First-principles data

## trigonal GaAlNSb (P3m1, #156)
r2SCAN+SOC results
density of electronic states g(E) within roughly 0.2 eV on either side of the Fermi level: 0.232 states/eV per atom

## orthorhombic HfNbSi<sub>2</sub> (Pmmn, #59)
DFT-PBE results
density of electronic states g(E) within roughly 0.2 eV on either side of the Fermi level: 0.434 states/eV per atom